Simulation summary

CdO [Fm-3m], +0.8% uniaxial strain along [111] / PET-MAD-S 1.6 (machine-learned potential) / strain energy per atom: 0.375 meV per atom / stress along the uniaxial loading direction (positive for tension): 1.175 GPa